We ran transition-state theory on r2SCAN+rVV10 on Mo(CO)6 adsorbed on (2×1) oxygen-covered W(110) surface (½ ML in threefold sites) (1.13 nm² cell) (remark: not checked against measurements; a bond of the adsorbed molecule is much longer than in the gas) and found that its Arrhenius parameter Ea of molecular desorption at 250 °C is 1.06 eV, its log10 of the pre-exponential factor for molecular desorption in s⁻¹ at 250 °C is 18.9, its log10 of the molecular desorption rate constant in s⁻¹ at 150 °C is 6.2, its log10 of the molecular desorption rate constant in s⁻¹ at 250 °C is 8.7, its log10 of the molecular desorption rate constant in s⁻¹ at 350 °C is 10.3 and its log10 of the molecular desorption rate constant in s⁻¹ at 450 °C is 11.4.

When MoO2Cl2 adsorbed on a full inhibitor layer of 1-octanethiol (bound by OctSH → C8H17S* + ½ H2; 5.6 per nm²) on clean TiN(100) (1.78 nm² cell) is calculated with r2SCAN+rVV10 (remark: not checked against measurements; its electronic state is in doubt), the molecular adsorption energy, E(surface + molecule) − E(surface) − E(molecule) is -0.35 eV.

When the reaction Ru(EtCp)2 → C14H17Ru* + H* (by C-H scission, with the H going to the surface's N; Ru(EtCp)2 = bis(ethylcyclopentadienyl)ruthenium) on bare W₂N(001) isostructural with tetragonal β-Mo₂N (1.46 nm² cell) is calculated with r2SCAN+rVV10 (remark: this method missed its lab check on barriers; crowded by its periodic images; the slab has a lower form), the apparent activation energy relative to the separated reactants is -2.60 eV.

We ran rev-vdW-DF2//r2SCAN+rVV10 on Mo(CO)6 adsorbed on monoclinic HfO₂(1̄11) chlorinated to 2.3 Cl/nm² at terminal sites and 6.9 Cl/nm² at bridging sites (1.31 nm² cell) (remark: not checked against measurements; includes the strain of a crowded layer) and found that its molecular adsorption energy, E(surface + molecule) − E(surface) − E(molecule) is -0.39 eV.

When the reaction MoO2(acac)* + H2 → MoHO(OH)(acac)* on a-TiO₂ at 4.1 OH nm⁻² with surface-bound O-MoO₂(acac)* from the MoO₂(acac)2 + O-H* ligand-exchange step with Hacac elimination (1.46 nm² cell, gas at 10 Pa) is calculated with transition-state theory on r2SCAN+rVV10 (remark: not checked against measurements; one patch of a glass that a learned potential made; the precursor's own reaction is doubtful; the product can fall back, so it assumes a further step that takes 1 s; with estimated vibrations), the log10 of net reaction events per site per second at 150 °C, disregarding competing reactions is -20.4, the log10 of net reaction events per site per second at 250 °C, disregarding competing reactions is -18.6, the log10 of net reaction events per site per second at 350 °C, disregarding competing reactions is -17.4 and the log10 of net reaction events per site per second at 450 °C, disregarding competing reactions is -16.5.

When the reaction Ru(C5H5)Et(CO)* + H2 → Ru(C5H5)Et(CO)(H2) (which leaves the surface, with the co-reactant's H-H bond parted) on AlN(0001), with NH2 on three in four of the top Al atoms and NH3 on the rest, carrying the product of RuCpEt(CO)2 → Ru(C5H5)Et(CO)* + CO (1.00 nm² cell, gas at 10 Pa) is calculated with transition-state theory on HSE06-D3(BJ)//r2SCAN+rVV10 (remark: not checked against measurements; the polar slab has an unscreened field; the precursor's own reaction is doubtful), the log10 of net reaction events per site per second at 150 °C, disregarding competing reactions is -2.3, the log10 of net reaction events per site per second at 250 °C, disregarding competing reactions is -0.9, the log10 of net reaction events per site per second at 350 °C, disregarding competing reactions is 0.1 and the log10 of net reaction events per site per second at 450 °C, disregarding competing reactions is 0.8.

When the reaction [C5H14NSi]* + MoO2Cl2 → Cl* + [C5H14NSi]MoO2Cl* at a full inhibitor layer of (dimethylamino)trimethylsilane (bound by SiMe3(NMe2) → SiC5H14N* + ½ H2; 1.9 per nm²) on clean (111) facet of Ir (1.59 nm² cell) is calculated with r2SCAN+rVV10 (remark: an unconfirmed saddle), the length of the reacting Mo–N bond in the transition-state structure is 2.23 Å, the length of the reacting Mo–Cl bond in the transition-state structure is 3.03 Å and the length of the reacting Cl–Ir bond in the transition-state structure is 3.70 Å.

When the reaction MoO2Cl2 → MoO2Cl* + Cl* at a full inhibitor layer of (dimethylamino)trimethylsilane (bound by SiMe3(NMe2) → SiC5H14N* + ½ H2; 2.0 per nm²), less one molecule per cell, on bare Rh(111) (0.99 nm² cell) is calculated with rev-vdW-DF2//r2SCAN+rVV10 (remark: not checked against measurements; its electronic state is in doubt; r2SCAN+rVV10's magnetism here may be an artefact), the ΔEr for forming the adsorbed products from the non-interacting reactants is -2.59 eV.